YNaK₂Cl₆ [R-3], +1.5% equibiaxial strain in (0001)
functional: SevenNet-0 (machine-learned potential)
energy relative to the unstrained cell: 1.239 meV/atom
mean in-plane stress, positive in tension: 0.430 GPa